Simulation summary

| Compound | Case | Theory | Remark | Result |
|---|---|---|---|---|
| a-InZnO (In:Zn = 1:1) | O atom (bonded to 2 In and 2 Zn; 2.56 Å from the defect) at an O vacancy holding two H (charge +2; as one H on metal and a hydroxyl; the missing O was bonded to 4 In; nearest metals In at 1.9 Å, In at 2.2 Å, In at 2.3 Å, In at 2.3 Å and Zn at 3.5 Å) | r2SCAN | such values missed their lab check; a learned potential made the glass | oxygen-17 quadrupolar coupling C_Q -2.10 MHz; EFG asymmetry parameter η 0.45 |
| amorphous In-Ga-Zn oxide (In:Ga:Zn = 2:2:1) | O atom (bonded to 2 In and 1 Ga at 1.90 to 2.15 Å), defect-free, quenched sample 2 | HSE06 on r2SCAN geometries | such values missed their lab check; a learned potential made the glass | oxygen-17 quadrupolar coupling C_Q 4.93 MHz |
| amorphous In-Ga oxide (In:Ga = 1:2) | O atom (bonded to 2 In and 2 Ga; 3.79 Å from the defect) at interstitial H (charge -1; as a hydroxyl; nearest metals In at 2.6 Å, In at 2.7 Å, Ga at 2.9 Å, Ga at 3.0 Å and Ga at 3.2 Å) | HSE06 on r2SCAN geometries | such values missed their lab check; a learned potential made the glass; metals trap two of the electrons, and in HSE06 such forms are almost never as stable as charge +1; includes a lasting rearrangement of the glass | oxygen-17 quadrupolar coupling C_Q 2.00 MHz |
| amorphous oxide with a metal composition of In:Ga:Zn = 5:1:6 | O atom (bonded to 1 In and 3 Zn; 3.35 Å from the defect) at interstitial H (charge +1; as a hydroxyl; nearest metals Zn at 2.4 Å, Zn at 2.4 Å, In at 2.5 Å, Zn at 2.8 Å and In at 2.9 Å) | HSE06 on r2SCAN geometries | such values missed their lab check; a learned potential made the glass | oxygen-17 quadrupolar coupling C_Q 3.61 MHz |
| a-InGaO (In:Ga = 1:5) | O atom (bonded to 3 Ga at 1.88 to 1.95 Å) (the lower in coupling of 2 such), no defects, quench #2 | HSE06 on r2SCAN geometries | such values missed their lab check; a learned potential made the glass | oxygen-17 quadrupolar coupling C_Q 4.38 MHz |
| amorphous oxide with a metal composition of In:Ga:Zn = 3:1:2 | O atom (bonded to 3 In and 1 Zn at 2.00 to 2.24 Å), no defects, quench #1 | HSE06 on r2SCAN geometries | such values missed their lab check; a learned potential made the glass | oxygen-17 quadrupolar coupling C_Q 1.73 MHz |
| amorphous oxide with a metal composition of In:Ga:Zn = 4:1:1 | O atom (bonded to 1 In and 3 Zn at 1.97 to 2.14 Å), no defects, quench #1 | r2SCAN | such values missed their lab check; a learned potential made the glass | oxygen-17 quadrupolar coupling C_Q 1.89 MHz; EFG asymmetry parameter η 0.53 |
| amorphous InGaZnO4 generated with a cooling rate of 3 K/ps | O atom (bonded to 1 In, 1 Ga and 2 Zn; 2.50 Å from the defect) at an O vacancy holding one H (charge -1; as H on metal; the missing O was bonded to 2 Ga and 1 Zn; nearest metals Zn at 1.4 Å, Ga at 1.4 Å, Ga at 2.0 Å, Zn at 3.4 Å and Zn at 3.7 Å) | r2SCAN | such values missed their lab check; a learned potential made the glass; it may ionize in a larger cell; metals trap two of the electrons, and in HSE06 such forms are almost never as stable as charge +1 | oxygen-17 quadrupolar coupling C_Q 1.96 MHz; EFG asymmetry parameter η 0.53 |